compound, space group, system, functional, remark, result
SnGe4C, I-4m2, "Ga substituting for Ge (next to 2 Ge and 2 Sn), 1 in 20", DFT (r2SCAN), -, DOS within ~0.4 eV of EF 0.140 states/eV per atom
Ge3Si3C8, "R3m, no. 160", "substitutional As on the Ge site (site 2 of 3), 8.33% As", hybrid DFT (HSE06), -, calculated widest DOS gap near the Fermi level EF 1.038 eV; calculated energy of the lowest unoccupied state relative to the highest occupied state 0.000 eV
KMnVF6, P312, -, WC, doubtful: it includes the strain energy of another functional's geometry, ΔHf -2.79 eV atom⁻¹
Ti5AlPb2, I4/mcm, "(101) surface, 11.6 Å film", DFT (r2SCAN), -, work function Φ 3.85 eV